NiPdPtZn (space group I-4m2) / DFT-r2SCAN / site-resolved magnetic moment (Ni) 0.99 μ_B / site-resolved magnetic moment (Pd) 0.18 μ_B / site-resolved magnetic moment (Pt) 0.21 μ_B
RhPt (space group C2/m) / DFT-r2SCAN / electric field gradient (EFG) V_zz at rhodium nuclei -1.72 ×10²¹ V/m² / asymmetry parameter η of the Rh EFG tensor 0.60